Computed values

We ran PBEsol on intermetallic LiTi2In3 in P4/mmm and found that its logarithmic average phonon frequency ω_log is 15.1 meV and its λ⟨ω²⟩ is 118 meV². We ran PBEsol on the yttrium telluride Y3Te4 in Pm-3m and found that its logarithmic average phonon frequency ω_log is 12.8 meV and its λ⟨ω²⟩ is 60 meV². When PbInTe2 in R-3m is calculated with PBEsol, the logarithmic average phonon frequency ω_log is 7.5 meV, the intrinsic London penetration depth is 59 nm, the intrinsic coherence length ξ_0 is 164 nm, the relative width of the superconducting gap distribution on the Fermi surface is 7 % and the λ⟨ω²⟩ is 60 meV². When intermetallic La3Ga in Pm-3m is calculated with PBEsol, the logarithmic average phonon frequency ω_log is 6.7 meV, the intrinsic London penetration depth is 75 nm, the intrinsic coherence length ξ_0 is 12 nm, the relative width of the superconducting gap distribution on the Fermi surface is 19 %, the λ⟨ω²⟩ is 115 meV² and the depairing critical current density in the clean limit is 149 MA/cm². We ran PBEsol on intermetallic SrAu5 in P6/mmm and found that its logarithmic average phonon frequency ω_log is 6.9 meV and its λ⟨ω²⟩ is 24 meV². We ran PBEsol on intermetallic AcPtSn in P-62m and found that its logarithmic average phonon frequency ω_log is 9.0 meV and its λ⟨ω²⟩ is 25 meV². We ran PBEsol on intermetallic Ra3Ba in Pm-3m and found that its logarithmic average phonon frequency ω_log is 4.2 meV and its λ⟨ω²⟩ is 8 meV². When the lanthanum copper silicide LaCuSi3 in I4mm is calculated with PBEsol, the logarithmic average phonon frequency ω_log is 18.0 meV, the intrinsic London penetration depth is 45 nm, the intrinsic coherence length ξ_0 is 260 nm, the relative width of the superconducting gap distribution on the Fermi surface is 39 % and the λ⟨ω²⟩ is 330 meV². When intermetallic LaLuZn2 in Fm-3m is calculated with PBEsol, the logarithmic average phonon frequency ω_log is 9.1 meV, the intrinsic London penetration depth is 78 nm, the intrinsic coherence length ξ_0 is 30 nm, the relative width of the superconducting gap distribution on the Fermi surface is 40 % and the λ⟨ω²⟩ is 123 meV². When CaTaN2 in R-3m is calculated with PBEsol, the logarithmic average phonon frequency ω_log is 23.3 meV, the intrinsic London penetration depth is 50 nm, the intrinsic coherence length ξ_0 is 41 nm, the relative width of the superconducting gap distribution on the Fermi surface is 28 % and the λ⟨ω²⟩ is 1222 meV². When ThSi2-type YSi2 in I41/amd is calculated with PBEsol, the logarithmic average phonon frequency ω_log is 15.8 meV, the intrinsic London penetration depth is 47 nm, the intrinsic coherence length ξ_0 is 116 nm, the relative width of the superconducting gap distribution on the Fermi surface is 25 % and the λ⟨ω²⟩ is 436 meV². When AuCu3-type ThSn3 is calculated with PBEsol, the logarithmic average phonon frequency ω_log is 9.3 meV, the intrinsic London penetration depth is 35 nm, the intrinsic coherence length ξ_0 is 470 nm, the relative width of the superconducting gap distribution on the Fermi surface is 37 % and the λ⟨ω²⟩ is 71 meV².